1. Cs$_{3}$Ag$_{2}$Cl [#123]: SevenNet-l3i5 (machine-learned potential) elastic constant C44 2.45 GPa, Poisson's ratio (Hill average) 0.332, longitudinal speed of sound in a polycrystal 1.998 km/s, transverse speed of sound in a polycrystal 1.001 km/s, elastic Debye temperature 95.36 K
2. Ga$_{2}$AlTe$_{3}$ [#12], +2.4% uniaxial deformation along [010], cell otherwise fixed: PET-OMat-S+D3(BJ) (machine-learned potential) (remark: without LO-TO splitting) highest zone-center phonon 364 cm-1